Within r2SCAN+rVV10, the reaction Si-O + CH3OH → Si-OCH3 + H-O of one molecule with one Si-O bond in amorphous SiOCN with 11% H (modelled as Si40O40N18C10H14) (at one 1.63 Å bond picked for a low transition state, with the attacked Si bonded to 4 O, and the leaving O to 2 Si at an angle of 144° to the bond, in the product) (remark: the glass is a bond-switching model) is found to have a d(Si–O) between the attacked and leaving atoms of 3.05 Å, a Si–O_mol distance at the attacked Si of 1.65 Å, an O–H distance (O from the molecule, H the transferred atom) of 1.75 Å and a distance of the transferred hydrogen atom from the leaving oxygen atom of 0.98 Å. The reaction Si-O + NH3 → Si-NH2 + H-O of one molecule with one Si-O bond in amorphous SiO2 of low density (at one 1.63 Å bond picked for a low transition state, with the attacked Si bonded to 4 O, and the leaving O to 2 Si at an angle of 125° to the bond, in the product) was studied in r2SCAN+rVV10 (remark: the glass is a bond-switching model), where its d(Si–O) between the attacked and leaving atoms equals 3.04 Å, its Si–N_mol distance at the attacked Si equals 1.72 Å, its N–H distance (N from the molecule, H the transferred atom) equals 1.59 Å and its distance of the transferred hydrogen atom from the leaving oxygen atom equals 1.00 Å. Within r2SCAN+rVV10, the reaction Si-O + H2S → Si-SH + H-O of one molecule with one Si-O bond in amorphous Si2N2O (at one 1.64 Å bond picked as typical, with the attacked Si bonded to 1 O and 3 N, and the leaving O to 2 Si at an angle of 114° to the bond, in the product) (remark: a learned potential made the glass; other bonds change too; the attacked bond doesn't fully break) is found to have a d(Si–O) between the attacked and leaving atoms of 1.82 Å, a Si–S_mol distance at the attacked Si of 2.39 Å, a S–H distance (S from the molecule, H the transferred atom) of 3.49 Å and a distance of the transferred hydrogen atom from the leaving oxygen atom of 1.04 Å. Within r2SCAN+rVV10, the reaction Si-O + NH3 → Si-NH2 + H-O of one molecule with one Si-O bond in vitreous La₂Si₂O₇ (at one 1.62 Å bond picked for a low transition state, with the attacked Si bonded to 4 O, and the leaving O to 1 Si and 2 La at angles of 85° and 125° to the bond, with the molecule beside it, before it reacts) (remark: a learned potential made the glass; other bonds change too) is found to have a d(Si–O) between the attacked and leaving atoms of 1.62 Å, a Si–N_mol distance at the attacked Si of 3.32 Å, a N–H distance (N from the molecule, H the transferred atom) of 1.03 Å and a distance of the transferred hydrogen atom from the leaving oxygen atom of 3.15 Å.